Ba3La4O9 (Cc) by hybrid DFT (HSE06) => V/N 17.6 Å³/atom
Mg3NiRh2 (Cmmm) by DFT (r2SCAN) (remark: −2.46 eV and −2.58 eV on other faces) => DFT-r2SCAN CO adsorption energy -2.372 eV
Ni3B (Pnma), no spin by DFT (r2SCAN) => enthalpy of formation -0.24 eV per atom [experiment: Ni3B (orthorhombic, Pnma): formation enthalpy = -88.9 kJ/mol (298 K)]
Ruddlesden-Popper barium orthoplumbate(100) (I4/mmm) by DFT (r2SCAN) => surface energy σ 0.79 J m⁻²
Ti2CuSi2(221) (P4/mbm) by DFT (r2SCAN) => surface energy σ 1.90 J m⁻²
BaLaO (P4/nmm) by DFT (r2SCAN) (remark: the magnetic order is undecided) => total magnetic moment per atom 0.00 Bohr magnetons per atom
B-type scandia (C2/m) by the study of doping limits (r²SCAN, against HSE06's band edges) => depth of the n-type pinning level below the bottom of the conduction band -0.32 eV, p-type doping limit relative to the valence band maximum 0.97 eV
Ca3SnSe4 (R-3m) by r²SCAN+rVV10 => enthalpy of formation -1.84 eV per atom
Sr2IrNbO6 (C2/m) by DFT (r2SCAN) => mass per unit volume 7.32 g/cc, E_hull (compound itself excluded from the hull) 4 meV atom⁻¹, E_coh 6.04 eV per atom
Y3AgGa3 (C2/m) by DFT (r2SCAN) => mass per unit volume 6.11 g/cc, E_hull (compound itself excluded from the hull) 19 meV atom⁻¹, E_coh 4.06 eV per atom, DOS(EF) 0.49 per eV per atom
Sr2CuAl7 (P-4m2) by DFT (r2SCAN) => ΔE for the lowest-energy site swap of two unlike atoms -0.52 eV
Ti4VGa3(314) (I4/mmm) by DFT (r2SCAN) => E_vac − EF 3.84 eV